Calculated properties

1. YMgPt2Zn2 (space group P-3m1): r2SCAN meta-GGA EFG V_zz (Y) -3.90 ×10²¹ V/m², EFG asymmetry parameter η at the Y site 0.00, EFG V_zz (Mg) 0.28 ×10²¹ V/m², EFG asymmetry parameter η at the Mg site 0.00, absolute value of the nuclear quadrupole coupling constant of magnesium 1.35 MHz, highest-frequency Mg NQR line 0.405 MHz
2. Rh₂MnAl (space group P4/mmm): r2SCAN meta-GGA density of electronic states at ε_F 0.44 per eV per atom
3. BaPtGe (space group P2₁3): r2SCAN meta-GGA small-sphere absorption in water over the 400–700 nm range 17 μm²/μm³, small-sphere absorption in water over the 700–1350 nm range 6.2 μm²/μm³
4. WMnRuAl (space group F4̄3m): r2SCAN meta-GGA Drude plasma frequency 2.31 eV, root-mean-square Fermi velocity 4.40 ×10⁵ m/s, ρ_0λ product 44.9 ×10⁻¹⁶ Ω m²
5. ScZrCoRh (space group F-43m): r2SCAN meta-GGA small-sphere absorption in water over the 400–700 nm range 14 μm²/μm³, small-sphere absorption in water over the 700–1350 nm range 6.8 μm²/μm³
6. ScHfNiRu (space group F4̄3m): r2SCAN meta-GGA site-resolved magnetic moment (Ni) 0.16 μB, site-resolved magnetic moment (Ru) 0.05 μB
7. Ti₅Fe₄Cu (space group P4/mmm): r2SCAN meta-GGA maximum ρλ over the transport axes 23.6 ×10⁻¹⁶ Ω m², transport spin polarisation 41 %
8. Mg4RuIrGe2 (space group P-6m2): r2SCAN meta-GGA maximum ρλ over the transport axes 25.8 ×10⁻¹⁶ Ω m²
9. Ag2Hg7P8I6 (space group C2/m): HSE06 hybrid DFT theoretical band gap 1.4 eV
10. Cr₃Ni₁₂Al (space group P4/mmm): r2SCAN meta-GGA μ_0M_s 0.38 T, spin polarization at E_F 86 %
11. AgIn₂Ga₉ (space group P4/mmm): r2SCAN meta-GGA Ag 4d orbital occupancy per atom 9.7, occupied Ag 4d band centre relative to E_F -5.62 eV, In 5s orbital occupancy per atom 1.2, occupied In 5s band centre relative to E_F -4.54 eV, In 5p orbital occupancy per atom 1.6, occupied In 5p band centre relative to E_F -3.81 eV
12. CsZnAlAs2 (space group Cmme): r2SCAN+rVV10 m_e* along c 0.24 m₀, electron effective mass along [100] 0.25 m₀, electron effective mass m_e* along the b direction 2.0 m₀
13. Sc₄ZrO (space group C2/c): r2SCAN meta-GGA volume per atom 20 Å^3/atom
14. Co₂As (space group P6̄2m): r2SCAN meta-GGA interband part of Im ε(ω) at a photon energy of 0.5 eV 44, interband part of Im ε(ω) at a photon energy of 0.75 eV 37, interband part of Im ε(ω) at a photon energy of 1 eV 37, interband part of Im ε(ω) at a photon energy of 1.25 eV 32, interband part of Im ε(ω) at a photon energy of 1.5 eV 29, interband part of Im ε(ω) at a photon energy of 2 eV 24
15. KZr₂Te₆ (space group Amm2): r2SCAN+rVV10 Zr 4d partial density of states at the Fermi level per eV per Zr atom 0.19, Te 5s partial density of states at the Fermi level per eV per Te atom 0.008, Te 5p partial density of states at the Fermi level per eV per Te atom 0.12
16. AgNpO₂(SeO₃) (space group P1̄): r2SCAN+U μ_0M_s 0.20 T